When La₇Mo₇O₃₀(11-20) surface [R-3] is calculated with r2SCAN+U, the ionization potential (IP) is 5.1 eV.